Calculated properties

Formula & Space group & Case & Method & Deepest defect level measured from the nearest band edge [eV] & Donor ionization energy [eV] & Acceptor ionization energy [eV] & Classical capture barrier [eV] \\
\hline
Zr2ON2 & C2/m & C on N's site & r²SCAN, against HSE06's band edges & 1.43 & 2.44 & 1.43 & 0.41 \\